Crystal, System, Method, Remark, Result
"slab model of the antipolar orthorhombic Pbca Hf0.5Zr0.5O2 (100) surface (free-standing, 6 cation layers)", "indexing cell: 10.0 × 5.2 × 5.1 Å, cation order: alternating Hf/Zr planes, HF coverage: 2 per 27 Å² cell on each face", LDA on r2SCAN+rVV10 geometries, not checked against measurements; the bare film is only metastable, "energy change from the bare film (per HF taken up, negative if favorable) -2.550 eV"
unsupported (100) nanosheet comprising 6 cationic layers of orthorhombic Pca21-HfO2, "polar axis ∥ c, double-sided HCl adsorption at 1 per 25 Å² per face", r2SCAN on r2SCAN+rVV10 geometries, not checked against measurements; the bare film is only metastable, "energy change from the bare film (per HCl taken up, negative if favorable) -1.529 eV"
"t-ZrO2 (110) slab in vacuum (P42/nmc, 6 cation layers)", "planes indexed in a 3.6 Å × 3.6 Å × 5.2 Å cell, peroxide-type O adatom coverage of 2 per 26 Å² cell on each face", PBEsol on r2SCAN+rVV10 geometries, not checked against measurements; the bare film is only metastable; it may have no barrier to the lower form; only metastable, "energy change from the bare film (per O added as a peroxide, taking up O2, negative if favorable) -0.143 eV"